Computed values

Task: estimate the MACE-MPA-0 (machine-learned potential) result for Cd₃MgS₃Te (space group Pmn2₁, #31).
Answer: Hill-averaged shear modulus GH 14.81 GPa, Young's modulus E in the Hill approximation 40.02 GPa, Poisson's ratio (Hill) 0.352, aggregate compressional wave velocity VP 3.851 km/s, S-wave velocity of the polycrystalline material 1.842 km/s and θD from the mean sound velocity 203.5 K

Task: estimate the PET-OMAD-S (machine-learned potential) result for ZnAg₂SiS₂Te₂ (space group Fmm2, #42).
Answer: Hill-averaged shear modulus GH 13.50 GPa, Young's modulus E in the Hill approximation 37.47 GPa, Poisson's ratio (Hill) 0.388, aggregate compressional wave velocity VP 3.719 km/s, S-wave velocity of the polycrystalline material 1.590 km/s and θD from the mean sound velocity 184.4 K

Q: What does PBEsol give for Au₃Nb₄ (space group P6/mmm, #191)?
A: The Hill-averaged shear modulus GH is 74.31 GPa, the Young's modulus E in the Hill approximation is 198.5 GPa, the single-crystal elastic constant C11 is 296.8 GPa, the single-crystal elastic constant C12 is 188.9 GPa, the single-crystal elastic constant C13 is 118.9 GPa and the single-crystal elastic constant C33 is 362.3 GPa.

Q: What does PET-OMat-S (machine-learned potential) give for InCsC₂S₆ (space group R3̄, #148)?
A: The Hill-averaged shear modulus GH is 8.50 GPa, the Young's modulus E in the Hill approximation is 22.13 GPa, the single-crystal elastic constant C11 is 41.35 GPa, the single-crystal elastic constant C12 is 8.68 GPa, the single-crystal elastic constant C13 is 10.73 GPa and the single-crystal elastic constant C33 is 27.12 GPa.

Q: What does PET-OMAD-S (machine-learned potential) give for NbTi₄ZrN₆ (space group P3m1, #156)?
A: The Hill-averaged shear modulus GH is 146.7 GPa, the Young's modulus E in the Hill approximation is 370.9 GPa, the single-crystal elastic constant C11 is 442.8 GPa, the single-crystal elastic constant C12 is 143.9 GPa, the single-crystal elastic constant C13 is 193.3 GPa and the single-crystal elastic constant C33 is 407.7 GPa.

Task: estimate the r2SCAN+rVV10 result for Ti4STe7 (space group P3m1).
Answer: Hill-averaged shear modulus GH 17.31 GPa, Young's modulus E in the Hill approximation 44.21 GPa, single-crystal elastic constant C11 96.37 GPa, single-crystal elastic constant C12 31.21 GPa, single-crystal elastic constant C13 15.30 GPa and single-crystal elastic constant C33 31.66 GPa

Q: What does SevenNet-l3i5 (machine-learned potential) give for GaIn₃S₃Se₃ (space group R3, #146)?
A: The Hill-averaged shear modulus GH is 10.93 GPa, the Young's modulus E in the Hill approximation is 30.97 GPa, the single-crystal elastic constant C11 is 94.22 GPa, the single-crystal elastic constant C12 is 65.47 GPa, the single-crystal elastic constant C13 is 40.56 GPa and the single-crystal elastic constant C33 is 84.99 GPa.

Task: estimate the PBEsol result for InGa₂Al₃As₄BiSb (space group Cm, #8).
Answer: Hill-averaged shear modulus GH 30.84 GPa, Young's modulus E in the Hill approximation 78.56 GPa, maximum phonon frequency at Γ (simulation cell) 348.6 cm^-1, ΔH_mix relative to InGa₂Al₃As₄Sb₂ (Cm) and InGa₂Al₃As₄Bi₂ (Cm) 1.744 meV atom⁻¹, Poisson's ratio (Hill) 0.274 and aggregate compressional wave velocity VP 4.386 km/s

Task: estimate the PET-OMat-S (machine-learned potential) result for Hg₄MgSeTe₄ (space group Imm2, #44).
Answer: Hill-averaged shear modulus GH 13.01 GPa, Young's modulus E in the Hill approximation 34.58 GPa, Poisson's ratio (Hill) 0.329, aggregate compressional wave velocity VP 2.764 km/s, S-wave velocity of the polycrystalline material 1.395 km/s and θD from the mean sound velocity 142.1 K

Task: estimate the PET-OMAD-S (machine-learned potential) result for orthorhombic lead(II) chloride (at 4 GPa).
Answer: Hill-averaged shear modulus GH 14.90 GPa, Young's modulus E in the Hill approximation 40.97 GPa, Poisson's ratio (Hill) 0.374, aggregate compressional wave velocity VP 3.338 km/s, S-wave velocity of the polycrystalline material 1.496 km/s and θD from the mean sound velocity 176.4 K
When PbCl2 (orthorhombic, Pnma) at ambient pressure is measured, the shear modulus is 10.24 GPa (single crystal, 298 K, isotropic Hill average from single-crystal elastic constants, Brillouin scattering), the Poisson's ratio is 0.342 (298 K, Hill average of single-crystal constants, Brillouin scattering elastic constants), the longitudinal speed of sound is 2.698 km/s (single crystal, 298 K, isotropic Hill average from single-crystal elastic constants, Brillouin scattering), the transverse speed of sound is 1.323 km/s (298 K, isotropic Hill average from single-crystal constants, Brillouin scattering elastic constants) and the Debye temperature is 148.7 K (298 K, from elastic constants, from Hill average velocities, Brillouin scattering elastic constants).

Task: estimate the PET-OMat-S+D3(BJ) (machine-learned potential) result for BeCs₄Sb₂ (space group R3̄m, #166).
Answer: Hill-averaged shear modulus GH 5.16 GPa, Young's modulus E in the Hill approximation 13.44 GPa, single-crystal elastic constant C11 19.14 GPa, single-crystal elastic constant C12 8.84 GPa, single-crystal elastic constant C13 4.78 GPa and single-crystal elastic constant C33 27.68 GPa

Q: What does PET-OMat-S (machine-learned potential) give for BiBaSbO₆ (space group P312, #149)?
A: The Hill-averaged shear modulus GH is 35.22 GPa, the Young's modulus E in the Hill approximation is 91.55 GPa, the maximum phonon frequency at Γ (simulation cell) is 600.0 cm^-1, the ΔH_mix relative to BaSb₂O₆ (P3̄1m) and BaBi₂O₆ (P3̄1m) is 3.174 meV atom⁻¹, the Poisson's ratio (Hill) is 0.300 and the aggregate compressional wave velocity VP is 4.533 km/s.

Task: estimate the PET-OMat-S (machine-learned potential) result for Mg3Cu2ZnSi2 (space group P3m1).
Answer: Hill-averaged shear modulus GH 24.35 GPa, Young's modulus E in the Hill approximation 64.63 GPa, single-crystal elastic constant C11 130.1 GPa, single-crystal elastic constant C12 71.74 GPa, single-crystal elastic constant C13 45.49 GPa and single-crystal elastic constant C33 54.75 GPa

Q: What does PBEsol give for SnMgSe₂ (space group R3̄m, #166)?
A: The Hill-averaged shear modulus GH is 30.31 GPa, the Young's modulus E in the Hill approximation is 77.88 GPa, the single-crystal elastic constant C11 is 96.94 GPa, the single-crystal elastic constant C12 is 37.55 GPa and the single-crystal elastic constant C13 is 45.31 GPa.

Q: What does PET-OMAD-S (machine-learned potential) give for AlGaAg₂Sr (space group Imm2, #44) (remark: doubtful: it relaxed to a cell whose proportions differ from the given one's by over 8%)?
A: The Hill-averaged shear modulus GH is 17.29 GPa, the Young's modulus E in the Hill approximation is 47.30 GPa, the Poisson's ratio (Hill) is 0.368, the aggregate compressional wave velocity VP is 3.641 km/s, the S-wave velocity of the polycrystalline material is 1.664 km/s and the θD from the mean sound velocity is 201.5 K.

Q: What does rVV10 give for ReCaBr₅Cl (space group P1, #1) (remark: not the ground state)?
A: The Hill-averaged shear modulus GH is 6.82 GPa, the Young's modulus E in the Hill approximation is 17.80 GPa, the maximum site-projected spin moment is 1.996 μB and the Poisson's ratio (Hill) is 0.305.